Y4Ir2AgAuC2 (space group I4/mmm, #139) | r2SCAN+SOC (remark: doubtful: the cell and its end members may not have kept one structure) | mixing energy relative to Y2IrAuC and Y2IrAgC in the P4/mmm structure: -1.152 meV atom⁻¹